Simulation summary

We ran RPBE on H segregated at the Σ5 (210)[001] symmetric tilt grain boundary in bcc Mo (solute coverage of one atom per 0.89 nm²) (remark: the same calculation in r2SCAN missed its lab check) and found that its segregation energy from an interstitial site in bulk Mo (negative if bound) (most stable site) is -0.83 eV.